Calculations on solid hydrogen peroxide (HO) (P41212) (at 6 GPa) with rVV10 (remark: without LO-TO splitting) yield a maximum zone-center phonon frequency (no LO-TO splitting) of 3108 1/cm.

With PBEsol, we obtain for tetragonal PdCo2Si2 (P4/mbm) a density of states within about 0.2 eV of the Fermi energy of 0.545 states/eV per atom, a Voigt–Reuss–Hill shear modulus of 96.22 GPa, a polycrystalline Young's modulus (Hill) of 253.4 GPa, a c11 of 369.5 GPa, a c12 of 184.1 GPa and a c13 of 138.3 GPa.

With PBEsol, we obtain for tetragonal AlGa3La (I4mm) a ΔH_f of -0.49 eV per atom.

Calculations on orthorhombic Rh2Re (Cmcm) with r2SCAN yield a lowest zone-center optical phonon frequency (negative if imaginary) of 101.0 1/cm.

With CHGNet 0.3.0+D3(BJ) (machine-learned potential), we obtain for rhombohedral Ga4CdP4Se (R3m) (under +1.8% shear between [1-100] and [11-20]) a strain energy of 0.285 meV atom⁻¹ and a shearing stress of 0.255 GPa.

With B3LYP+SOC, we obtain for tetragonal CdAg2SiSe4 (I-42m) (+0.5% uniaxial deformation along [001]) a calculated E_g (direct) of 1.481 eV, a strain energy of 0.074 meV atom⁻¹ and a uniaxial normal stress (compression negative) of 0.169 GPa.

Calculations on ZnN6 (P21/c) (+1.5% uniaxial strain along [010], other dimensions held) with r²SCAN+D3(BJ) yield a strain energy of 0.291 meV atom⁻¹ and a uniaxial normal stress (compression negative) of 0.455 GPa.

With HSE06, we obtain for Pt4Al3GaGe4 (P-43m) a ΔH_f of -0.71 eV per atom.

Calculations on rhombohedral ordered Ge0.5Sn0.5S0.75Se0.25 (R3m) with PBEsol yield a ΔH_f of -0.36 eV per atom.

With PBEsol, we obtain for monoclinic ordered La2S2Te0.5Se0.5 (C2/m) (remark: doubtful) a hole effective mass m_h* harmonically averaged over directions of 0.927 mₑ.

Calculations on trigonal Sn2Au2LaBa (P-3m1) with r2SCAN yield a ΔH_f of -0.87 eV per atom.

With optB88-vdW, we obtain for La2PdSi3 (Pmm2) a density of states within about 0.2 eV of the Fermi energy of 0.422 states/eV per atom.